Simulation summary

Task: estimate the LAK result for an O vacancy in a stack of monoclinic HfO2(010) between TiN(001) electrodes with 7.5 more O per nm² (4.5 Å from the electrode's outer plane at interface 2, in the monoclinic HfO2, at a site bonded to 4 Hf, 9.4×10¹³ per cm²) (remark: one site in one model; includes a wider rearrangement of the stack; not checked against measurements).
Answer: formation energy with E_F at the electrode Fermi level, relative to O₂ molecules 5.28 eV, energy to scavenge this O into the electrode by exchange with an inner N, which moves towards or into the interface (ΔE < 0 favourable) 4.70 eV, oxygen scavenging energy of this site, with the O filling an existing N vacancy of the electrode (negative = favorable) 0.09 eV and ΔE for O transfer from this site to the nearest interface (negative = exothermic) 3.02 eV